At the PBEsol level, LiAlPI (R3m) shows an E_form of -0.19 eV per atom.